[r2SCAN+U and HSE06] K2NaCrF6 (Fm-3m) (remark: has imaginary modes): maximum polar-mode LO frequency ω_LO = 615 cm^-1
[r2SCAN+U and HSE06] Rb2NaMnF6 (I4/mmm, #139): maximum polar-mode LO frequency ω_LO = 614 cm^-1